Simulation summary

* UOS (P4/nmm), As substituting for S, 1 in 8: DFT-r2SCAN total spin magnetic moment of the cell 15 μB, maximum spin magnetic moment on a single atom 1.941 μB
* SnGe2N4 (I-42d, no. 122), point defect v_N×, 28-atom host supercell: DFT-r2SCAN total spin magnetic moment of the cell 1 μB, maximum spin magnetic moment on a single atom 0.092 μB
* beta-Al2TiO5 (Cmcm, no. 63), point defect Ru_Ti, 16.7% Ru-doped: DFT (LDA) total spin magnetic moment of the cell 2 μB, maximum spin magnetic moment on a single atom 1.323 μB
* rocksaline MgMoN2, point defect Sc_Mg, 12.5% Sc-doped: DFT-r2SCAN (remark: doubtful: the moment doesn't fit the electron count, so bands are partly filled on this k-mesh) total spin magnetic moment of the cell 0.876 μB, maximum spin magnetic moment on a single atom 0.092 μB
* MgSc2Co (P4/mmm, no. 123), point defect Hf_Sc, 1/16 substitution: HISS total spin magnetic moment of the cell 9.131 μB, maximum spin magnetic moment on a single atom 1.750 μB
* Zr3Ni4Sb2As2 (Fmm2, no. 42), point defect Ni_Zr× (10-fold site), 33-atom host supercell: r2SCAN+rVV10 (remark: doubtful: the moment doesn't fit the electron count, so bands are partly filled on this k-mesh) total spin magnetic moment of the cell 2.441 μB, maximum spin magnetic moment on a single atom 1.055 μB
* Ga4Al3N5P2 (Cm, no. 8), point defect v_Al× (site 1 of 3), 28-atom host supercell: SOGGA (remark: doubtful) total spin magnetic moment of the cell 0.382 μB, maximum spin magnetic moment on a single atom 0.106 μB
* CuAsF5 (C2/c, no. 15), point defect Cl_F (next to 1 As), 1/20 substitution: rVV10 (remark: not the ground state) total spin magnetic moment of the cell 4 μB, maximum spin magnetic moment on a single atom 0.728 μB
* CaTiF5 (C2/c, no. 15), point defect S_F (site 1 of 3), 1/20 substitution: DFT-r2SCAN total spin magnetic moment of the cell 3 μB, maximum spin magnetic moment on a single atom 0.750 μB
* ordered GaP0.6As0.4 (Imm2, no. 44), point defect v_Ga× (next to 3 As and 1 P), 50-atom host supercell: DFT-r2SCAN (remark: doubtful: the moment doesn't fit the electron count, so bands are partly filled on this k-mesh) total spin magnetic moment of the cell 0.719 μB, maximum spin magnetic moment on a single atom 0.233 μB
* ZnO (P3m1, no. 156), point defect Ag_Zn, 1/18 substitution: optB88-vdW total spin magnetic moment of the cell 0.997 μB, maximum spin magnetic moment on a single atom 0.272 μB
* NbSe2Cl2 (P-1, no. 2), point defect Ti_Nb, 1/6 substitution: rVV10 total spin magnetic moment of the cell 1 μB, maximum spin magnetic moment on a single atom 0.421 μB
* D03-ordered Fe3Al, point defect Cd_Fe (next to 8 Fe), 1/24 substitution: DFT-PBEsol (remark: doubtful) total spin magnetic moment of the cell 43.9 μB
* Sr3Gd4O9 (R3), neutral Sr vacancy (site 1 of 3), 32-atom cell: DFT-PBEsol total spin magnetic moment of the cell 54 μB, maximum spin magnetic moment on a single atom 6.849 μB
* Cd7HgS6Se2 (P3m1, no. 156), point defect Bi_Se (next to 4 Cd), 1/6 substitution: r2SCAN+D3(BJ)-ATM (remark: doubtful: the moment doesn't fit the electron count, so bands are partly filled on this k-mesh) total spin magnetic moment of the cell 0.755 μB, maximum spin magnetic moment on a single atom 0.231 μB
* InAl3P3As (Cm, no. 8), point defect v_As×, 48-atom host supercell: DFT-PBEsol total spin magnetic moment of the cell 1 μB, maximum spin magnetic moment on a single atom 0.075 μB
* InGaPSb (P-4m2), Si substituting for Sb (next to 4 Ga), 1 in 8: DFT-HSE06 (remark: doubtful) total spin magnetic moment of the cell 0.500 μB, maximum spin magnetic moment on a single atom 0.158 μB
* TiSiC2 (P-4m2, no. 115), point defect P_C, 6.25% P-doped: DFT-PBEsol (remark: doubtful) total spin magnetic moment of the cell 0.459 μB, maximum spin magnetic moment on a single atom 0.039 μB
* Cd2Zn2SeTe3 (P3m1), Bi substituting for Te (site 2 of 3), 1 in 12: DFT-PBEsol (remark: doubtful: the moment doesn't fit the electron count, so bands are partly filled on this k-mesh) total spin magnetic moment of the cell 0.667 μB, maximum spin magnetic moment on a single atom 0.145 μB
* BaRuO4F (C2/m, no. 12), point defect Os_Ru, 1/4 substitution: LC-ωPBE total spin magnetic moment of the cell 4 μB, maximum spin magnetic moment on a single atom 0.451 μB
* SrSnF6 (P312), Sb substituting for Sn, 1 in 6: DFT-PBEsol total spin magnetic moment of the cell 1 μB, maximum spin magnetic moment on a single atom 0.222 μB
* GeO2 (Pnma, no. 62), point defect Ga_Ge, 1/8 substitution: DFT-PBEsol total spin magnetic moment of the cell 0.999 μB, maximum spin magnetic moment on a single atom 0.177 μB
* Hf2Co12Si7 (P-6, no. 174), point defect v_Hf× (18-fold site), 42-atom host supercell: optPBE-vdW (remark: doubtful: the moment doesn't fit the electron count, so bands are partly filled on this k-mesh) total spin magnetic moment of the cell 1.396 μB, maximum spin magnetic moment on a single atom 0.171 μB
* post-perovskite MgSiO3, point defect As_Si, 1/12 substitution: r2SCAN+rVV10 total spin magnetic moment of the cell 1 μB, maximum spin magnetic moment on a single atom 0.211 μB